Within r2SCAN on HSE06 geometries, the $\mathrm{As_{Si}}$–$\mathrm{H_{i}}$ pair in 4H-silicon carbide (4H polytype, charge +1, spin 1/2, on the quasi-cubic site of Si, about Cs symmetry, nucleus: Si with 4 C at 1.87 to 1.89 Å, 3.04 Å from the atom with the most spin, mean of 2 alike) (remark: this charge is never the stable one) is found to have a net spin on the atom (in its Voronoi cell) of 0.018 electrons. The $\mathrm{Au_{Si}}$–$\mathrm{N_{Si}}$ pair in Si (silicon) (charge +1, spin 1/2, about C1 symmetry, nucleus: Au with 3 Si at 2.42 to 2.44 Å, part of the defect, 2.42 Å from the atom with the most spin) was studied in HSE06 hybrid DFT, where its net spin on the atom (in its Voronoi cell) equals 0.186 electrons, its net s spin on the atom (in its PAW sphere) equals -0.005 electrons, its net p spin on the atom (in its PAW sphere) equals 0.090 electrons and its net d spin on the atom (in its PAW sphere) equals 0.032 electrons. A $\mathrm{Cu_{Zn}}$ center in ZnO (zinc oxide) (charge 0, spin 1/2, about Cs symmetry, nucleus: Cu with 4 O at 1.89 to 2.01 Å, part of the defect and with the most spin) was studied in r2SCAN on HSE06 geometries (remark: its structure isn't quite that of the measured centre), where its net spin on the atom (in its Voronoi cell) equals 0.706 electrons. A $\mathrm{Ta_{i}}$ center in m-hafnia (charge -2, spin 1/2, about C1 symmetry, nucleus: Hf with 7 O at 2.03 to 2.28 Å, 4.32 Å from the atom with the most spin) was studied in r2SCAN on HSE06 geometries (remark: this charge is never the stable one), where its net spin on the atom (in its Voronoi cell) equals 0.002 electrons. A $\mathrm{O_{i}}$ center in beta-silicon nitride in P6$_{3}$/m, #176 (charge +1, spin 1/2, about C1 symmetry, nucleus: Si with 1 O at 1.66 Å and 3 N at 1.68 to 1.70 Å, 2.73 Å from the atom with the most spin) was studied in PBEsol on HSE06 geometries, where its net spin on the atom (in its Voronoi cell) equals 0.014 electrons.